{"compound": "polar orthorhombic (Pca21) HfO2 with La on 6.25% of the cation sites and W on 3.12% of the cation sites", "system": "stress-free, one quasi-random Hf29La2WO64 cell", "method": "r2SCAN", "remark": "not checked against measurements", "lattice constant a [angstrom]": 5.283, "b-axis lattice parameter [angstrom]": 5.074, "c lattice parameter [angstrom]": 5.098}
{"compound": "post-reaction complex of the gas-phase protolysis Al(CH3)2Cl + HI → Al(CH3)2I + HCl", "system": "singlet spin state", "method": "ωB97M-V//ωB97X-D3(BJ)", "remark": "not checked against measurements", "enthalpy minus the summed enthalpies of the isolated reactants, all at 298 K [kJ mol⁻¹]": -14.2}
{"compound": "TaCl5 adsorbed at the bare (100) facet of MgO", "system": "molecularly adsorbed at 0.71 per nm²", "method": "RPBE-D3//r2SCAN+rVV10", "remark": "not checked against measurements; a bond of the surface opens", "E_slab+ads − E_slab − E_ads,free [eV]": -2.59}
{"compound": "breakdown of CHC already adsorbed on iridium (211) into CH* and adsorbed C", "method": "rev-vdW-DF2", "TS bond distance of the cleaving C–C bond [angstrom]": 2.28, "TS imaginary mode frequency with a frozen slab (absolute value) [cm^-1]": 255, "net adsorbate charge at the transition state from Bader analysis [e]": -0.67, "zero-point energy contribution to the forward activation barrier [eV]": -0.06}